Formula & Space group & Functional & Result \\
\hline
La3GeS2 & C2/c & HSE06 & density of states within about 0.4 eV of the Fermi energy 0.268 states/eV per atom \\
ScCrO4 & Cmcm, #63 & PBEsol & density of states within about 0.4 eV of the Fermi energy 0.394 states/eV per atom; spin polarisation of the electronic states near the Fermi level 95.72 %; total energy with respect to the I41/amd structure 23.93 meV per atom \\